| compound | case | functional | remark | frozen-atom removal energy (to take neutral HfBr far away with every atom frozen) [eV] |
|---|---|---|---|---|
| hydroxylated monoclinic HfO2(-111) surface (terminal OH 2.3 nm⁻², bridging OH 2.3 nm⁻²) after OH-to-Br substitution of 3.1 nm⁻² | recoil ejection of HfBr from the surface, collective outward-normal kick to HfBr including bridging ligands, 5 Hf-O, 1 Hf-Br and 1 Br-Hf surface bonds, Hf 2.05 Å below the highest atom, 1.31 nm² cell, 0 K | PBEsol on r2SCAN geometries | not checked against measurements | 20.80 |